crystal & system & method & remark & result \\
\hline
interstitial-type O defect near the boundary of non-crystalline SiO2 on non-crystalline InGaZnO4 & 2.9 Å into the amorphous InGaZnO4 from interface 2, bonded to 2 O + 1 Zn at charge +2, bonded to 1 In + 1 Si + 2 Zn at charge -2 & r²SCAN & one site in one model; the glass itself may hold the carrier; includes a wider rearrangement of the stack; not converged with the cell's size; an unsure charge correction; its depth differs with its charge; the same calculation in HSE06 missed its lab check & transition level above valence band of amorphous InGaZnO4 (0/-2) 0.95 eV \\
oxygen vacancy (V_O) close to the interface between amorphous HfO2 and amorphous InGaZnO4 & z = 1.8 Å into a-HfO2 (z = 0 at interface 1), bonding neighbors: 3 Hf & HSE06 & one site in one model; one charge is only metastable; a charge may be bound only by the small cell; a lower structure may be missing; this method missed its lab check & transition level above valence band of amorphous InGaZnO4 (+2/0) 4.01 eV; transition level below conduction band of amorphous InGaZnO4 (+2/0) -1.39 eV; transition level above valence band of amorphous HfO2 (+2/0) 3.70 eV; transition level below conduction band of amorphous HfO2 (+2/0) 1.85 eV \\
vacant O site with 2 N occupying 2 adjacent O sites, near the amorphous Al2O3/amorphous InGaZnO4 interface & at a depth of 0.2 Å in amorphous InGaZnO4 from interface 1 & HSE06 & one site in one model; one charge is only metastable; the defect moves or rebonds away from this site; includes a wider rearrangement of the stack; an unsure charge correction; this method missed its lab check & transition level above valence band of amorphous InGaZnO4 (+4/+3) 3.24 eV \\